DFT results

## wurtzite GaN in P63mc, Li on Ga's site next to Mg on Ga's site, charge -1, spin 1, about Cs symmetry, nucleus: Ga with 4 N at 1.90 to 1.96 Å, 3.93 Å from the atom with the most spin, mean of 2 alike
PBEsol on HSE06 geometries results
remark: the isotropic part lacks core polarization
Fermi contact term for ⁶⁹Ga: -34.4 MHz
axial hyperfine coupling constant b of ⁶⁹Ga (with A∥ = a + 2b): 1.15 MHz

## monoclinic gallium oxide, substitutional titanium on the gallium site (Ti_Ga), charge 0, spin 1/2, on the Ga site with 6 O at a mean 2.00 Å, about Cs symmetry, nucleus: Ga with 4 O at 1.82 to 1.86 Å, 3.32 Å from the atom with the most spin, mean of 2 alike
r²SCAN on HSE06 geometries results
remark: rough, as it's sensitive to the k-mesh; the isotropic part lacks core polarization; in a test radical the isotropic part was over 25% off the all-electron value
Fermi contact term for ⁶⁹Ga: 44.1 MHz
axial hyperfine coupling constant b of ⁶⁹Ga (with A∥ = a + 2b): 1.29 MHz